Simulation summary

r2SCAN-D4//PBE0-D3(BJ) gives gaseous FeF (remark: a ground state's spin is unsure) an energy of the broken-symmetry quartet relative to the sextet of 28.3 kJ/mol.